PBE0-D3(BJ)//ωB97X-D3(BJ) gives the gas-phase dissociative ionization e⁻ + Si(NH2)(NMe2)3 → Si(NH2)(NMe2)2⁺ + NMe2 + 2 e⁻ (remark: not checked against measurements) a thermochemical threshold energy at 0 K of 9.09 eV. B2GP-PLYP-D3(BJ)//ωB97X-D3(BJ) gives the gas-phase ion-pair formation e⁻ + GaMe(vinyl) → GaMe⁺ + C2H3⁻ + e⁻ (remark: not checked against measurements) a thermochemical threshold energy at 0 K of 8.96 eV. PBE0-D3(BJ)//ωB97X-D3(BJ) gives the gas-phase ion-pair formation e⁻ + Ir(hfac)(CO) → Ir(CO)⁺ + hfac⁻ + e⁻ (hfac: hexafluoroacetylacetonato) (remark: not checked against measurements) a thermochemical threshold energy at 0 K of 8.33 eV. ωB97M-V//ωB97X-D3(BJ) predicts that the gas-phase dissociative electron attachment e⁻ + La(SH)2 → La(SH) + SH⁻ (remark: not checked against measurements; spin-contaminated) has a thermochemical threshold energy at 0 K of 1.45 eV. CCSD(T)//ωB97X-D3(BJ) predicts that the gas-phase ion-pair formation e⁻ + 4-ClC6H4NH2 → C6H4Cl⁺ (SMILES Clc1cc[c]cc1) + NH2⁻ + e⁻ (parent molecule: 4-chloroaniline) (remark: not checked against measurements) has a thermochemical threshold energy at 0 K of 12.23 eV. B2GP-PLYP-D3(BJ)//ωB97X-D3(BJ) predicts that the gas-phase dissociative ionization e⁻ + Hf(SH)2 → Hf(SH) + SH⁺ + 2 e⁻ (remark: not checked against measurements; spin-contaminated) has a thermochemical threshold energy at 0 K of 14.46 eV. PBE0-D3(BJ)//ωB97X-D3(BJ) predicts that the gas-phase dissociative ionization e⁻ + PhCHO → Ph + HCO⁺ + 2 e⁻ (parent molecule: benzaldehyde) has a thermochemical threshold energy at 0 K of 12.58 eV. ωB97M-V//ωB97X-D3(BJ) predicts that dissociative electron attachment to gas-phase MoClI yielding MoI⁻ + Cl (remark: not checked against measurements) has a thermochemical threshold energy at 0 K of 2.46 eV. CCSD(T)//ωB97X-D3(BJ) predicts that the gas-phase dissociative ionization e⁻ + TaCl2(OEt) → TaCl(OEt)⁺ + Cl + 2 e⁻ (remark: not checked against measurements; a ground state's spin is unsure) has a thermochemical threshold energy at 0 K of 11.91 eV. r²SCAN-D4//ωB97X-D3(BJ) predicts that the gas-phase dissociative ionization e⁻ + In(vinyl)3 → In(vinyl)2⁺ + C2H3 + 2 e⁻ (remark: not checked against measurements) has a thermochemical threshold energy at 0 K of 8.78 eV. r²SCAN-D4//ωB97X-D3(BJ) predicts that dissociative electron attachment to gas-phase CoBr(CO)3 yielding Co(CO)3⁻ + Br (remark: not checked against measurements; the double hybrid and the other functionals disagree; a ground state's spin is unsure) has a thermochemical threshold energy at 0 K of 0.76 eV. ωB97M-V//ωB97X-D3(BJ) gives the gas-phase ion-pair formation e⁻ + SiMe3(NEtMe) → SiMe3⁻ + NEtMe⁺ (rearranged) + e⁻ (remark: not checked against measurements) a thermochemical threshold energy at 0 K of 8.37 eV.